Calculated properties

We ran PBEsol on KBa2AsO5 in Immm and found that its bulk elastic modulus is 78 GPa. When Sc3BrCl2I6 in Cm is calculated with rVV10, the bulk elastic modulus is 10 GPa. We ran rVV10 on Ge3S4Se2 in C2/m and found that its bulk elastic modulus is 39 GPa. We ran HISS on orthorhombic Ca2SnSe2S2 in Pbam, orthorhombic and found that its bulk elastic modulus is 54 GPa. When Nb2AuC in P63/mmc is calculated with PET-OMat-S (machine-learned potential), the bulk elastic modulus is 175 GPa. When monoclinic Sr4Br3Cl5 in Pm, monoclinic is calculated with PET-OMAD-S+D3(BJ) (machine-learned potential), the bulk elastic modulus is 26 GPa. When monoclinic PoTe3Se8 in C2, monoclinic is calculated with rVV10, the bulk elastic modulus is 29 GPa. We ran r²SCAN on orthorhombic Rh2InSn3 in Fmm2, orthorhombic and found that its bulk elastic modulus is 121 GPa.